We ran r²SCAN+rVV10 on Ti3Ni3Al2 in Pm (-1% biaxial strain in the (001) plane) and found that its density of states within about 0.2 eV of the Fermi level is 0.800 states/eV per atom.